Calculated properties

Compound  Symmetry  Case  Method  (ρ₀λ)_a, constant mean free path [×10⁻¹⁶ Ω m²]  ρ₀λ product along c (constant mean free path approximation) [×10⁻¹⁶ Ω m²]  Resistivity × mean free path (constant MFP, based on direction-averaged conductivity) [×10⁻¹⁶ Ω m²]
MAX-phase Ti2GeC  -  r²SCAN geometry  DFT (PBEsol)  11.9  14.8  12.7
As2 Cu4 K1  R-3m  r²SCAN geometry  r2SCAN meta-GGA  14.1  1550  21.1